DFT results

rocksalt CsF in Fm3̄m, +3% (001) biaxial strain by rev-vdW-DF2 -> E(ε) − E(0) 7.994 meV atom⁻¹, average in-plane stress (tensile positive) 1.415 GPa